DFT results

HSE06@PBE gives In₄CdMgO₈ in F4̄3m a theoretical bandgap energy of 2.72 eV.
r2SCAN+D4 gives HgMgCl₄ in P4̄m2 a mean atomic volume of 26.8 Å3/atom.
RPBE gives MnLi₂F₆ in P4₂/mnm (-1.6% isotropic strain within the (001) plane) a reciprocal of the direction-averaged inverse hole effective mass of 6.088 m₀ and a largest on-site spin moment of 2.642 μ_B.
r2SCAN predicts that Pb2RuSnO6 in I4/m has a magnetization M of 0.20 μB/atom.
r2SCAN predicts that B20 RuGe has a melting temperature of 1580 K. In the lab, it shows a melting point of 1500 °C (approximate).
PBEsol gives Ti2SiGeN4O2 in P1 (+1% biaxial strain in the (001) plane) (remark: doubtful) a reciprocal of the direction-averaged inverse hole effective mass of 1.725 m₀.
PBE gives wurtzite MgTe (under 3 GPa) a static εr of 7.6. Measurements on MgTe (β, wurtzite, P63mc) at ambient pressure find a static permittivity of 6.1.
PET-OMat-S (machine-learned potential) gives anti-La2O3-type Mg₃Sb₂ (+1% isotropic strain within the (112̄0) plane) a softest optical mode frequency at q = 0 (negative if unstable) of 69.72 cm⁻¹.
PBEsol predicts that TiFe₂PbO₆ in R3 (-0.5% isotropic strain within the (0001) plane) has an out-of-plane strain normal to (0001) of 0.506 %.
SevenNet-0 (machine-learned potential) predicts that RhRu₁₁ in Pmm2 (remark: without LO-TO splitting) has a highest-frequency Γ mode without LO–TO splitting of 258 cm⁻¹.
PBE predicts that TiNbRu2 in Fm-3m has a lattice parameter a of 6.255 Å, a mass per unit volume of 9.306 g/cc and a mean NN distance of 2.709 Å.
PBE gives Pd₆FeMn in P4/mmm (in the unit cell of MnFeNi₆) a density of states within about 0.2 eV of the Fermi energy of 0.693 states/eV per atom, a spin polarization P close to the Fermi level of -5.90 % and a largest on-site spin moment of 3.423 μ_B.